| Crystal | Symmetry | System | Functional | Result | measured |
|---|---|---|---|---|---|
| Rb2ZrTe3 | P21/c, #14 | - | phonons at Γ and the response to a field (r2SCAN+rVV10) | static permittivity entered in the AMSET transport calculation 15.5; effective polar optical phonon energy ħω_po 13 meV | - |
| Al4B6O15 | R3, #146 | temperature: 300 | HSE06 hybrid DFT | κL,c (300 K, BTE, HSE06) 22.70 W/m-K | - |
| KCuZrSe3 | Cmcm, #63 | - | DD-RSH-CAM with spin-orbit coupling | offset of the lowest direct gap above the band gap calculated with DD-RSH-CAM 0.02 eV | - |
| YRh3Si2 | Imma, #74 | - | r2SCAN meta-GGA | volumetric mass density 7.99 g/cm3; formation energy with respect to competing phases -37 meV per atom; atomisation energy per atom 6.08 eV atom⁻¹; DOS at EF 0.16 per eV per atom | - |
| HfSi2O6 | C2/c | - | r2SCAN meta-GGA | a-axis lattice thermal conductivity at 300 K (r2SCAN, phonon BTE) 9.54 W/m-K; κph(300 K) parallel to b from the Peierls–Boltzmann equation at the r²SCAN level 9.72 W/m-K; c-axis phonon thermal conductivity κph at T = 300 K (Boltzmann transport equation, r²SCAN meta-GGA) 13.74 W/m-K; r2SCAN BTE mean free path Λ50 at 50% thermal conductivity accumulation at 300 K 49.9 nm; directionally averaged lattice thermal conductivity κl at 300 K for a monoisotopic composition (Peierls–Boltzmann equation, r2SCAN) 10.81 W/m-K; four-phonon scattering fraction for heat-carrying modes at 300 K from the Boltzmann transport equation with r2SCAN 11.5 % | - |
| CaMg4Au2 | P42/mnm | (701) surface | r2SCAN meta-GGA | surface formation energy 0.87 J/m^2 | - |
| MgGa2SnN4 | I-42m, #121 | gap: HSE06, wavelength: 532, thickness: 500 | r2SCAN meta-GGA | computed EP at the smallest direct gap 6.22 eV | - |
| Cr8Ru | R-3, #148 | - | r2SCAN meta-GGA | formation energy 0.04 eV atom⁻¹ | - |
| AgAsSe | Pnma, #62 | - | r2SCAN+rVV10, with independent particles | 193 nm k value of the film 1.48; film n at 193 nm 2.02; layer thickness d (OD = 3, λ = 193 nm) 71 nm | - |
| B1 ZnS | - | gap: HSE06, wavelength: 633, thickness: 500 | r2SCAN with independent particles and HSE06's gap | variation of the optical absorption onset with polarisation 0.00 eV; absorption coefficient at 633 nm 0.00 per μm; theoretical maximum solar cell efficiency for a film 500 nm thick 0.2 %; high-frequency dielectric constant ε∞ in the independent-particle approximation 7.93 | ZnS (phase not stated): electronic permittivity = 5.17 |
| AgMg2InTe4 | I-42m, #121 | - | PBEsol, with the gap widened to HSE06's | electronic part of the relative permittivity after widening the bandgap to that of HSE06 6.8; total (electronic + ionic) dielectric constant with the gap shifted to that of HSE06 9.2 | - |
| Y3As2Se | Immm, #71 | - | r2SCAN, from the Fermi surface | average plasma frequency 4.19 eV | - |